DFT results

Within transition-state theory on optB88-vdW//r2SCAN+rVV10 (no better than guessing on published processes), the initial uptake of AsH3 with no inhibitor on bare Si(100), with buckled dimers (p(2×2)) versus dried amorphous SiO2, with strained, exposed Si and 1.4 free OH per nm² (precursor gas at 10 Pa) (remark: r2SCAN+rVV10 missed its lab check on sticking probabilities; first steps on ideal surfaces, not a film's selectivity; one patch of a glass that a learned potential made; the slab has a lower form; this approach missed its lab check on selectivity) is found to have a log10 of the uptake rate on bare Si over that on dried SiO2 (400 °C) of 7.0.